Within r2SCAN, ZrCdTl2 intermetallic (P4/mmm) is found to have a formation energy per atom of -0.06 eV per atom.

Within Boltzmann equation in the hybrid HSE06, GeP2Pt2S (Pm) is found to have a fractional contribution of the wave-like channel to κph at T = 300 K (BTE, HSE06 force constants) of 0.04 %, a ratio of maximum to minimum directional lattice thermal conductivity at 300 K from the Boltzmann transport equation with HSE06 of 1.48, a lowest principal lattice thermal conductivity (LTC) at 300 K from an HSE06 phonon BTE calculation of 47.66 W/m·K, an average phonon linewidth-to-frequency ratio at 300 K from the Boltzmann transport equation with HSE06 of 0.21 % and a Tr(κph)/3 at 300 K at the HSE06 level of 57.0 W/m·K.